Calculated properties

When the reaction O-Si(OEt)3* → O-SiH(OEt)2* + MeCH=O (β-hydride elimination; following O-H* + Si(OEt)4 → O-Si(OEt)3* + EtOH; the grafted Si is bonded to one O of the surface) on hydroxylated α-cristobalite SiO2(101) with 4.9 single silanols per nm² (1.63 nm² cell) is calculated with r²SCAN+rVV10, the d(Si–H) at the TS (bond formed) is 1.57 angstrom, the d(C–H) at the TS (bond cleaved) is 1.63 angstrom, the d(Si–O) at the TS (bond cleaved) is 2.01 angstrom and the lower-bound estimate of the transition structure's imaginary frequency is 432 cm⁻¹.
We ran DFT (r2SCAN) on a B self-interstitial in boron nitride (BN) in F-43m (net spin 0 μB at charge +1 and 1 μB at charge 0, in a metastable form at charge 0) (remark: such energies were too low in their lab check) and found that its vertical PL energy, conduction band electron captured by the defect at q = +1 is 0.67 eV, its optical ionization energy (vertical) for electron detrapping from charge 0 is 2.02 eV, its Eem for hole capture at q = 0 (vertical, if radiative) is 2.97 eV and its E_opt (vertical), hole photoionization to the valence band from charge +1 is 4.33 eV.